| Crystal | Case | Method | Remark | Result |
|---|---|---|---|---|
| amorphous gallium-zinc oxide (2:1 Ga:Zn) | Ga atom (bonded to 5 O at 1.83 to 2.13 Å), pristine structure from quench run 6 | LAK on r²SCAN geometries | such values missed their lab check; a learned potential made the glass | quadrupole coupling C_Q of ⁷¹Ga -12.4 MHz |
| amorphous In-Ga oxide (In:Ga = 1:2) | Ga atom (bonded to 4 O at 1.80 to 2.00 Å), defect-free, quenched sample 8 | LAK on r²SCAN geometries | such values missed their lab check; a learned potential made the glass | quadrupole coupling C_Q of ⁷¹Ga 22.2 MHz |
| a-In–Ga–Zn–O with cation ratio In:Ga:Zn = 1:4:1 | Ga atom (bonded to 5 O; 3.01 Å from the defect) at an O vacancy holding two H (charge 0; as two H on metals; the missing O was bonded to 3 Ga and 1 Zn; nearest metals Ga at 1.7 Å, Ga at 2.0 Å, Ga at 2.4 Å, Zn at 2.7 Å and Ga at 3.5 Å) | HSE06 on r²SCAN geometries | such values missed their lab check; a learned potential made the glass | quadrupole coupling C_Q of ⁷¹Ga 12.7 MHz |
| a-In–Ga–Zn–O with cation ratio In:Ga:Zn = 2:3:1 | Ga atom (bonded to 5 O; 3.20 Å from the defect) at interstitial H (charge -1; as a hydroxyl; nearest metals Ga at 2.4 Å, Zn at 2.6 Å, In at 2.8 Å, Ga at 3.0 Å and Ga at 3.1 Å) | LAK on r²SCAN geometries | such values missed their lab check; a learned potential made the glass; metals trap two of the electrons, and in HSE06 such forms are almost never as stable as charge +1; includes a lasting rearrangement of the glass | quadrupole coupling C_Q of ⁷¹Ga 18.5 MHz |
| amorphous Ga2O3 | Ga atom (bonded to 5 O; 2.83 Å from the defect) at interstitial H (charge -1; as H on metal; nearest metals Ga at 1.6 Å, Ga at 1.8 Å, Ga at 2.8 Å, Ga at 2.8 Å and Ga at 3.0 Å) | DFT (r2SCAN) | such values missed their lab check; a learned potential made the glass; usually not the lowest form at this charge; includes a lasting rearrangement of the glass | quadrupole coupling C_Q of ⁷¹Ga -13.9 MHz; field-gradient asymmetry η 0.68 |
| amorphous gallium-zinc oxide (5:1 Ga:Zn) | Ga atom (bonded to 5 O; 3.72 Å from the defect) at interstitial H (charge -1; as H on metal; nearest metals Ga at 1.7 Å, Ga at 1.9 Å, Ga at 2.7 Å, Ga at 3.3 Å and Ga at 3.4 Å) | LAK on r²SCAN geometries | such values missed their lab check; a learned potential made the glass; usually not the lowest form at this charge | quadrupole coupling C_Q of ⁷¹Ga -10.6 MHz |
| amorphous In-Ga oxide (In:Ga = 1:5) | Ga atom (with a share of the trapped electrons; neighbours O at 1.90, 1.96 and 1.96 Å; nearest metal Ga at 2.48 Å; 2.41 Å from the defect) at interstitial H (charge -1; as a hydroxyl; nearest metals Ga at 2.4 Å, Ga at 2.5 Å, In at 2.6 Å, Ga at 3.0 Å and Ga at 3.1 Å) | HSE06 on r²SCAN geometries | such values missed their lab check; a learned potential made the glass; metals trap two of the electrons, and in HSE06 such forms are almost never as stable as charge +1 | quadrupole coupling C_Q of ⁷¹Ga -30.0 MHz; field-gradient asymmetry η 0.43 |
| amorphous In-Ga-Zn oxide (In:Ga:Zn = 2:1:3) | Ga atom (bonded to 5 O; 3.47 Å from the defect) at interstitial H (charge +1; as a hydroxyl; nearest metals Zn at 2.3 Å, Zn at 2.5 Å, Zn at 2.5 Å, Zn at 2.6 Å and Ga at 2.8 Å) | HSE06 on r²SCAN geometries | such values missed their lab check; a learned potential made the glass | quadrupole coupling C_Q of ⁷¹Ga 19.7 MHz |
| amorphous indium-gallium oxide (1:1 In:Ga) | Ga atom (bonded to 4 O; 3.94 Å from the defect) at interstitial H (charge -1; as a hydroxyl; nearest metals In at 2.4 Å, Ga at 2.6 Å, In at 2.8 Å, Ga at 3.1 Å and Ga at 3.3 Å) | LAK on r²SCAN geometries | such values missed their lab check; a learned potential made the glass; metals trap two of the electrons, and in HSE06 such forms are almost never as stable as charge +1 | quadrupole coupling C_Q of ⁷¹Ga 19.0 MHz |
| a-In–Ga–Zn–O with cation ratio In:Ga:Zn = 3:1:2 | Ga atom (with a share of the trapped electrons; neighbours O at 1.92, 1.94 and 2.05 Å; nearest metal In at 2.87 Å; 2.45 Å from the defect) at interstitial H (charge -1; as a hydroxyl; nearest metals Ga at 2.4 Å, Ga at 2.5 Å, In at 2.6 Å, In at 2.7 Å and Zn at 3.2 Å) | HSE06 on r²SCAN geometries | such values missed their lab check; a learned potential made the glass; it may ionize in a larger cell; metals trap two of the electrons, and in HSE06 such forms are almost never as stable as charge +1 | quadrupole coupling C_Q of ⁷¹Ga 14.9 MHz; field-gradient asymmetry η 0.11 |
| amorphous indium-gallium oxide (3:1 In:Ga) | Ga atom (neighbours O at 1.84, 1.87, 1.91, 2.01 and 2.10 Å; nearest metal In at 3.04 Å; 2.38 Å from the defect) at an O vacancy (charge +2; the missing O was bonded to 3 In and 1 Ga; nearest metals In at 2.1 Å, Ga at 2.4 Å, In at 2.5 Å, In at 2.7 Å and Ga at 3.3 Å) | HSE06 on r²SCAN geometries | such values missed their lab check; a learned potential made the glass | quadrupole coupling C_Q of ⁷¹Ga -18.9 MHz; field-gradient asymmetry η 0.56 |
| amorphous gallium-zinc oxide (1:1 Ga:Zn) | Ga atom (bonded to 4 O; 3.84 Å from the defect) at an O vacancy (charge +2; the missing O was bonded to 1 Ga and 3 Zn; nearest metals Ga at 2.1 Å, Zn at 2.2 Å, Zn at 2.3 Å, Zn at 2.4 Å and Zn at 3.7 Å) | DFT (r2SCAN) | such values missed their lab check; a learned potential made the glass | quadrupole coupling C_Q of ⁷¹Ga 20.4 MHz; field-gradient asymmetry η 0.41 |
| amorphous gallium-zinc oxide (1:2 Ga:Zn) | Ga atom (bonded to 4 O; 2.61 Å from the defect) at interstitial H (charge -1; as a hydroxyl; nearest metals Ga at 2.3 Å, Zn at 2.4 Å, Ga at 2.6 Å, Ga at 2.7 Å and Zn at 2.8 Å) | HSE06 on r²SCAN geometries | such values missed their lab check; a learned potential made the glass; it may ionize in a larger cell; metals trap two of the electrons, and in HSE06 such forms are almost never as stable as charge +1 | quadrupole coupling C_Q of ⁷¹Ga 23.5 MHz |
| non-crystalline InGaZnO4 formed by cooling at 3 kelvin per picosecond | Ga atom (bonded to 4 O; 3.95 Å from the defect) at an O vacancy (charge +2; the missing O was bonded to 1 Ga and 2 Zn; nearest metals Zn at 2.2 Å, Ga at 2.7 Å, Zn at 2.8 Å, Zn at 3.0 Å and Ga at 3.5 Å) | HSE06 on r²SCAN geometries | such values missed their lab check; a learned potential made the glass; includes a lasting rearrangement of the glass | quadrupole coupling C_Q of ⁷¹Ga 15.0 MHz |
| amorphous gallium-zinc oxide (1:5 Ga:Zn) | Ga atom (bonded to 4 O; 3.44 Å from the defect) at interstitial H (charge -1; as H on metal; nearest metals Zn at 1.6 Å, Zn at 1.7 Å, Zn at 2.8 Å, Zn at 3.1 Å and Zn at 3.2 Å) | HSE06 on r²SCAN geometries | such values missed their lab check; a learned potential made the glass; usually not the lowest form at this charge; includes a lasting rearrangement of the glass | quadrupole coupling C_Q of ⁷¹Ga -17.8 MHz |